Computed values

According to HSE06 ΔSCF on r2SCAN+rVV10 geometries, a Hf atom (bonded to 3 N and 5 C, and to O and F of the surface) of intact adsorbed HfCp(NMe2)3 on fluorinated (001)-oriented m-HfO2 slab with 7.6 bridge-bonded F atoms per nm² (coverage 0.95 per nm²) (remark: its lab check passed, but had no case like this; one of several forms of this termination; the surface is metastable, as it has a lower form; less sure for a transition metal in a compound) has a core-level Hf 4f7/2 binding-energy shift (relative to the substrate's own line) of -0.53 eV.
At the DFT (r2SCAN) level, a V_O–OH complex near the Si4O5N2/Si(001) interface (0.3 Å into the amorphous Si4O5N2 from interface 1) (remark: one site in one model; one charge is only metastable; a lower structure may be missing; a nearby site is lower; a lower state of another sort isn't counted; its depth differs with its charge; the same calculation in HSE06 missed its lab check) shows a transition level above valence band of Si (+1/0) of -0.09 eV.
At the r2SCAN with half a core hole level, an O atom (neighbours Ga at 1.85 Å (which has 5 O), Ga at 1.89 Å (5 O), In at 2.28 Å (5 O)) in amorphous In-Ga oxide (In:Ga = 1:2) (defect-free, quenched sample 3, 1 eV broadening, energy scale calibrated to ZnO's measured peak) (remark: not checked against measurements; a learned potential made the glass) shows a peak cross-section of the O K-edge absorption (1st of 3 peaks) of 1.40 Mb, a peak cross-section of the O K-edge absorption (2nd of 3 peaks) of 1.08 Mb and a peak cross-section of the O K-edge absorption (3rd of 3 peaks) of 0.56 Mb.
According to r2SCAN on r2SCAN+rVV10 geometries, a surface Mo atom (bonded to 10 Mo, and to C of the adsorbate; 0.1 Å above the adsorbate-free surface's top heavy atom) beside intact adsorbed COS on bare (110)-oriented molybdenum surface (coverage 0.89 per nm²) (remark: partly dissociated, with a bond stretched by over 18%; at best metastable, as a reacted form is lower) has a Bader charge of Mo (ground state) of 0.26 e and a Bader charge of Mo (with the core hole, counting its charge) of -0.19 e.